Simulation summary

formula  space group  system  theory  result
La2BiO2  Ibam  temperature: 300, bands: hse06  Boltzmann transport with scattering in proportion to the density of states (r2SCAN's bands fitted to HSE06's, with spin-orbit coupling)  undoped Seebeck coefficient at room temperature (scattering rate proportional to the DOS) -43 uV/K
La2GeTe  R-3m  -  Boltzmann transport with scattering in proportion to the density of states (r2SCAN's bands fitted to HSE06's, with spin-orbit coupling)  undoped Seebeck coefficient at room temperature (scattering rate proportional to the DOS) -21 uV/K; Seebeck coefficient at room temperature and an electron concentration of 10²⁰ cm⁻³ with a scattering rate proportional to the density of states -23 uV/K; Seebeck coefficient α at room temperature for 10²⁰ cm⁻³ hole doping with relaxation time τ ∝ 1/DOS -18 uV/K
Sn3Ge  Pmn21  temperature: 300, bands: hse06  Boltzmann transport with scattering in proportion to the density of states (r2SCAN's bands fitted to HSE06's, with spin-orbit coupling)  undoped Seebeck coefficient at room temperature (scattering rate proportional to the DOS) 9 uV/K
AgCuHgSnTe4  I-4  -  Boltzmann transport with scattering in proportion to the density of states (r2SCAN's bands fitted to HSE06's, with spin-orbit coupling)  undoped Seebeck coefficient at room temperature (scattering rate proportional to the DOS) -168 uV/K; Seebeck coefficient at room temperature and an electron concentration of 10²⁰ cm⁻³ with a scattering rate proportional to the density of states -15 uV/K; Seebeck coefficient α at room temperature for 10²⁰ cm⁻³ hole doping with relaxation time τ ∝ 1/DOS 47 uV/K